TiAuZn2 (P4/mmm)
functional: r2SCAN meta-GGA
nearest-neighbor distance averaged over all atoms: 2.772 Å
unit-cell parameter a: 3.920 Å
unit-cell edge length c: 4.053 Å
⟨d⟩ from the Zn site to its 12 NNs: 2.803 Å

Hg3Cd2S3Se2 (No. 44)
functional: PET-OMAD-S (machine-learned potential)
remark: without LO-TO splitting
ω_max(Γ): 261 cm^-1